1. reaction AlH2(N(CH3)3)* → AlH(N(CH3)3)* + H* on Al/Cu-terminated θ-CuAl2(101): optB88-vdW//rev-vdW-DF2 (remark: the same calculation in rev-vdW-DF2 missed its lab check) activation energy from the adsorbed reactant 0.21 eV
2. cubic BN (F-43m) doped with Sn on 6.25% of the B sites (5.3×10²¹ cm⁻³), periodically repeated neutral dopants, lattice constants fixed at the undoped r2SCAN values, no SOC: HSE06 on r²SCAN geometries (remark: not checked against measurements) number of conduction-band electrons per donor 1, calculated energy gap of the pure host crystal 5.787 eV
3. elementary step CCHCHC* → CHCHC* + C* on an Si-terminated hexagonal MoSi2(10-11) slab: RPBE//rev-vdW-DF2 (remark: not checked against measurements) ΔE of reaction with adsorbates at infinite separation -0.12 eV
4. C diffusion along the coincidence interface of Ru(0001) with N-terminated wurtzite AlN(000-1), domain-matched at 4:3 surface unit cells, 30° twist, AlN carrying strains of 0.5% and 0.5%: r2SCAN meta-GGA (remark: this method missed its lab check; an idealized interface) E(substitutional C) − E(most stable C state there) 0.75 eV, energy penalty for interstitial occupancy by C relative to its most stable state there 0.00 eV
5. clean InSb(110), reaction SiH4(g) → SiH3* + H* (dissociative adsorption; SiH3 goes to the Sb atom and H to the In atom) at two bonded surface atoms (bare In and bare Sb), 1.80 nm² cell: RPBE//r²SCAN+rVV10 (remark: r2SCAN+rVV10 missed its lab check on barriers) E_a (relative to the adsorbed state) 1.44 eV, transition-state energy relative to the separated reactants 1.55 eV, barrier for the reverse reaction 0.30 eV, max(E_j − E_i) over all states i and later states j of the reaction path 1.55 eV
6. Cu (#225), migration of the bromine interstitial, kick-out path with Br replacing Cu, rate-limiting saddle point for 3D migration, Br 12-fold coordinated by Cu, host Cu shifted off the ideal lattice positions: r2SCAN meta-GGA shortest Br-Cu interatomic distance 2.46 Å, Br offset from the closest perfect-lattice Cu position (a vacancy) 0.21 Å
7. 4H-SiC, vacancy–sulfur defect pair (V_C–S_C), 4H polytype, charge +1, spin 1/2, on the hexagonal site of C and the quasi-cubic site of C, about Cs symmetry, nucleus: Si with 4 C at 1.87 to 1.90 Å, 3.07 Å from the atom with the most spin, mean of 2 alike: HSE06 hybrid DFT (remark: rough, as it's sensitive to the k-mesh; the isotropic part lacks core polarization) smallest-magnitude principal value of the ²⁹Si hyperfine tensor -3.01 MHz, middle principal silicon-29 HFC value by magnitude -3.41 MHz, ²⁹Si HF tensor principal value A_ii (largest in magnitude) -10.7 MHz
8. gas-phase oxidative addition RhCp(CO) + PH3 → RhH(PH2)Cp(CO): ωB97X-D3(BJ) Hirshfeld (stockholder) charge of rhodium in the product 0.28 e
9. combined attack by HF(aq) and H3O⁺(aq) on the SiON model cluster Si(OH)3-OSi(NH2)3 with rupture of the Si–O bond, 1 M pre-complexed etchant, +3 explicit H2O, associative route: B3LYP-D4/C-PCM (remark: this method missed its lab check) Gibbs free energy rise ΔG (25 °C, between the two barrier-defining points of ωB97M-V) 45.2 kJ/mol
10. Si2CN4 (#41), tantalum substitutional on silicon (Ta_Si): DD-RSH-CAM (remark: this method missed its lab check on levels) zero-phonon transition energy for hole capture by the q = 0 defect 4.04 eV, Franck-Condon shift d_FC for capture of a hole by a center of charge 0 0.98 eV, mean phonon energy ħω for hole capture at q = 0 111 meV, ΔE_b (classical, nonradiative hole capture, q = 0) 2.38 eV, luminescence peak if a centre of charge 0 captures a hole radiatively 3.06 eV, free-to-bound emission linewidth at 300 K (hole capture in charge state 0) 0.79 eV
11. Cu substituting for Si at the coincidence interface of B20 CoSi(001) with Ti-terminated TiN(111), solute at an Si site, 1.0 Å from the interface plane, 1.15 nm² of interface per solute atom, matching 6:15 surface unit cells, rotated 0°, TiN at 1.5% and -2.4% strain: r2SCAN meta-GGA (remark: not checked against measurements; an idealized interface, with no sites tried inside the TiN; r2SCAN probably overstates its magnetism; the host has moments that may be an artifact; the interface was relaxed in a higher electronic state) ΔE_seg from a substitutional site in bulk CoSi (negative = attractive) -0.44 eV
12. CH3CH2OH on ethylbenzene-modified Mo(110) (1.7 ethylbenzene molecules nm⁻²), 1.75 nm² cell, PhEt: ethylbenzene: rev-vdW-DF2 (remark: this method missed its lab check on clean surfaces; the search may have missed a lower arrangement of the layer; the clean surface's cell may differ in width) weakening of adsorption relative to the clean surface (positive if weaker) 0.20 eV